Computed values

When Ba$_2$SbTaO$_6$ (space group P4/mmm) is calculated with r2SCAN, the density of states N(E) averaged over approximately E$_F$ ± 0.2 eV is 0.109 states/eV per atom.